## GaFeMn2 (P4/mmm, No. 123)
hybrid DFT (HSE06) results
remark: doubtful: it relaxed to a cell whose proportions differ from the given one's by over 8%
bulk elastic modulus: 87 GPa

## Nb3WNi2Al6 (R3m)
DFT (PBEsol) results
bulk elastic modulus: 178 GPa

## BaPbSe2 (P63/mmc)
DFT (LDA) results
bulk elastic modulus: 50 GPa

## CuAg3 (I4/mmm, No. 139)
hybrid DFT (HSE06) results
bulk elastic modulus: 94 GPa

## HfSn3S8 (P2)
PET-OMAD-S (machine-learned potential) results
bulk elastic modulus: 75 GPa

## CsAgSnCl6 (P312)
PET-MAD-S 1.6 (machine-learned potential) results
bulk elastic modulus: 15 GPa

## Hf3SrBaS8 (Cm, No. 8)
MACE-MPA-0 (machine-learned potential) results
bulk elastic modulus: 51 GPa

## AlZnRh2 (P4/mmm, No. 123)
DFT (PBEsol) results
bulk elastic modulus: 208 GPa

## RhTiSc (P4/nmm, No. 129)
PET-OMAD-S (machine-learned potential) results
bulk elastic modulus: 103 GPa

## Sc2S2Te (Immm, No. 71)
PET-OMAD-S (machine-learned potential) results
bulk elastic modulus: 50 GPa

## ZnPb3SeTe3 (Cm, No. 8)
DFT (PBEsol) results
bulk elastic modulus: 29 GPa

## AgMg2AlSe4 (I-42m)
PET-OMAD-S (machine-learned potential) results
bulk elastic modulus: 52 GPa

## Pt3Sn4 (C2/m)
MACE-MPA-0 (machine-learned potential) results
bulk elastic modulus: 92 GPa

## SrPb2S3 (Immm, No. 71)
SOGGA11 results
bulk elastic modulus: 51 GPa

## ZnCuAgSiTeSe3 (P1, No. 1)
DFT (PBEsol) results
bulk elastic modulus: 62 GPa

## Mg2CuAs2O8 (P-1, No. 2)
DFT (PBEsol) results
bulk elastic modulus: 73 GPa

## AlNiPt2 (P4/mmm, No. 123)
MACE-MPA-0 (machine-learned potential) results
bulk elastic modulus: 211 GPa

## AlInPAs (R3m, No. 160)
DFT (r2SCAN) results
bulk elastic modulus: 72 GPa

## Hg3PbS2Te2 (Amm2, No. 38)
PET-OMAD-S (machine-learned potential) results
bulk elastic modulus: 42 GPa

## Sc2IrSn (P4/mmm)
SevenNet-0 (machine-learned potential) results
bulk elastic modulus: 91 GPa

## AuCa2O2Br (R-3m, No. 166)
DFT (PBEsol) results
bulk elastic modulus: 63 GPa

## AlAg4 (Immm, No. 71)
SevenNet-l3i5 (machine-learned potential) results
bulk elastic modulus: 92 GPa

## Pd2MgSr (R-3m, No. 166)
DFT (PBEsol) results
bulk elastic modulus: 47 GPa

## Ag3Au4 (I4/mmm, No. 139)
EAM (force field) results
bulk elastic modulus: 125 GPa

## Pt5W (R32, No. 155)
DFT (PBEsol) results
bulk elastic modulus: 308 GPa

## CuZr2P (Amm2, No. 38)
DFT (PBEsol) results
bulk elastic modulus: 158 GPa

## InSc2YN4 (P4/mmm, No. 123)
PET-MAD-S 1.6 (machine-learned potential) results
bulk elastic modulus: 181 GPa

## Cs2RbWO3F3 (R3)
DFT (r2SCAN) results
bulk elastic modulus: 37 GPa

## InZnAu4Ca (I-4m2, No. 119)
hybrid DFT (HSE06) results
bulk elastic modulus: 93 GPa

## CuTi3 (Fm-3m, No. 225)
DFT (PBEsol) results
bulk elastic modulus: 114 GPa

## GaRhSr2 (R3m, No. 160)
SevenNet-l3i5 (machine-learned potential) results
bulk elastic modulus: 18 GPa

## InBiTe2 (R3m)
PET-OMAD-S (machine-learned potential) results
bulk elastic modulus: 29 GPa